Computed values

We ran r2SCAN + transition-state theory with r2SCAN vibrations on an Al interstitial in AlRu [Pm-3m] (remark: this method missed its lab check on diffusion in compounds; its lowest form is Al on Ru's site plus Ru interstitial; a lower path may exist; uses lower magnetic states in which it wasn't relaxed) and found that its log10 Dd (Dd in cm²/s, diffusivity of the defect itself, T = 300 °C) is -7.0.